Calculated properties

Ir2ZrIn (space group Pmmm), 193Ir Mössbauer spectrum / r2SCAN meta-GGA / Ir IS vs. Ir metal 0.15 mm/s
orthorhombic Sc3Ir2Zn (space group Cmmm), 193Ir Mössbauer effect / r2SCAN meta-GGA / Ir IS vs. Ir metal 1.48 mm/s
FeIr4CuGa2 (space group P4/mmm), 193Ir Mössbauer spectrum / r2SCAN meta-GGA / Ir IS vs. Ir metal -0.97 mm/s
tetragonal Ti2VIr (space group P4/mmm), 193Ir Mössbauer effect / r2SCAN meta-GGA / Ir IS vs. Ir metal 1.38 mm/s
Ti2Co2IrPtZn2 (space group P-4m2), 193Ir Mössbauer spectrum / r2SCAN meta-GGA / Ir IS vs. Ir metal 1.06 mm/s
tetragonal Y3Ir2Zn (space group P4/mmm), 193Ir Mössbauer effect / r2SCAN meta-GGA / Ir IS vs. Ir metal 1.52 mm/s
AgMgIrCl6 (space group P-31c), 193Ir Mössbauer spectrum / r2SCAN meta-GGA / Ir IS vs. Ir metal -2.07 mm/s
trigonal Mg2IrGa6 (space group P-3m1), 193Ir Mössbauer effect / r2SCAN meta-GGA / Ir IS vs. Ir metal -0.54 mm/s
tetragonal LaNiIrGe2 (space group P4/nmm), 193Ir Mössbauer effect / r2SCAN meta-GGA / Ir IS vs. Ir metal -0.47 mm/s
monoclinic Y4CoIr (space group C2/c), 193Ir Mössbauer effect / r2SCAN meta-GGA / Ir IS vs. Ir metal 2.53 mm/s
orthorhombic SrIrGa4 (space group Cmcm), 193Ir Mössbauer effect / r2SCAN meta-GGA / Ir IS vs. Ir metal 0.59 mm/s
tetragonal Pa2MgIr2 (space group P4/mbm), 193Ir Mössbauer effect / r2SCAN meta-GGA / Ir IS vs. Ir metal 2.98 mm/s
cubic TiCoIrSn (space group F-43m), 193Ir Mössbauer effect / r2SCAN meta-GGA / Ir IS vs. Ir metal 0.26 mm/s / QS(Ir) 0.00 mm/s
tetragonal IrPtZn5 (space group P4/mmm), 193Ir Mössbauer effect / r2SCAN meta-GGA / Ir IS vs. Ir metal 0.38 mm/s
monoclinic Cs2Pa3IrO12 (space group C2/m), 193Ir Mössbauer effect / r2SCAN meta-GGA / Ir IS vs. Ir metal 1.69 mm/s
tetragonal SnRuIrO6 (space group P4_2nm), 193Ir Mössbauer effect / r2SCAN meta-GGA / Ir IS vs. Ir metal -0.91 mm/s
orthorhombic Fe5Ir (space group Cmmm), 193Ir Mössbauer effect / r2SCAN meta-GGA / Ir IS vs. Ir metal 0.77 mm/s
orthorhombic Ca2Rh4IrB4 (space group Fmmm), 193Ir Mössbauer effect / r2SCAN meta-GGA / Ir IS vs. Ir metal 0.65 mm/s
cubic HfFeIrSn (space group F-43m), 193Ir Mössbauer effect / r2SCAN meta-GGA / Ir IS vs. Ir metal 0.22 mm/s
orthorhombic La2IrAgZn4 (space group Amm2), 193Ir Mössbauer effect / r2SCAN meta-GGA / Ir IS vs. Ir metal 0.77 mm/s
monoclinic Nb6Ru5Ir (space group Cm), 193Ir Mössbauer effect / r2SCAN meta-GGA / Ir IS vs. Ir metal 1.40 mm/s
hexagonal Y2Ir3Si (space group P6_3/mmc), 193Ir Mössbauer effect / r2SCAN meta-GGA / Ir IS vs. Ir metal 0.55 mm/s
EuIr4B4 (space group P42/n), 193Ir Mössbauer spectrum / r2SCAN meta-GGA / Ir IS vs. Ir metal 0.09 mm/s
tetragonal Y2IrPtC (space group P4/mmm), 193Ir Mössbauer effect / r2SCAN meta-GGA / Ir IS vs. Ir metal 1.56 mm/s